| compound | symmetry | case | theory | remark | result | experiment |
|---|---|---|---|---|---|---|
| (001) rock-salt silver(I) chloride surface | - | 16.9-Å-thick slab | PBE | - | calculated minimum direct energy gap 2.216 eV | bulk AgCl (Fm-3m): smallest direct gap 5.15 eV |
| iron monoboride (FeB) | No. 62 | (001)-oriented surface, 4.0-Å-thick slab | PBE | - | net magnetic moment μ 0.98 Bohr magnetons per atom | - |
| ZnCu6 | No. 166 | - | PET-MAD-S 1.6 (machine-learned potential) | - | B0 128 GPa | - |
| ordered Sn0.375Si0.625 | No. 38 | - | r²SCAN | - | Debye temperature derived from elastic moduli 365.6 K | - |
| NiSi2 | Fm-3m | (110) surface, 11.5 Å film | PBE | - | near-Fermi-level density of states (DOS, window half-width ≈ 0.2 eV) 0.252 states/eV per atom | - |
| CoMn | No. 187 | - | PBEsol | - | cell volume per atom 10.0 Å³ per atom | - |
| AlYLiSi2 | No. 44 | - | PBE | - | near-Fermi-level density of states (DOS, window half-width ≈ 0.2 eV) 0.466 states/eV per atom | - |
| niobium(IV) carbide (NbC) | No. 216 | (110)-oriented surface, 10.2-Å-thick slab | LDA | - | near-Fermi-level density of states (DOS, window half-width ≈ 0.2 eV) 0.498 states/eV per atom | - |
| Al7BN8 | No. 156 | - | r²SCAN+rVV10 | doubtful: it includes the strain energy of another functional's geometry | energy relative to the composition-weighted average of AlN and BN in their P63mc forms 112.6 meV/atom | - |
| litharge (lead monoxide) | - | isolated sheet, 1 monolayer | r²SCAN+rVV10 | - | electron affinity 1.78 eV | - |
| Si4H | - | sheet | PBEsol | - | electron affinity 3.87 eV | - |
| (010) ordered GaAs0.75Sb0.25 surface | No. 8 | 4.1-Å-thick slab | vdW-DF-cx | - | electron affinity 3.60 eV | - |